crystal	symmetry	case	method	volume [Å³ per atom]
MgFeCr4O8	Imm2, no. 44	[100] axis strained uniaxially by -1.5%	SevenNet-0 (machine-learned potential)	11
HfCl3	P-31m, no. 162	-	DFT-LDA	22
Nb5MoN6	P-6m2, no. 187	biaxial ε_∥ = -0.8%, (0001) plane	GGA-PBEsol	10
AgGeF6	P-1, no. 2	-	SevenNet-l3i5 (machine-learned potential)	14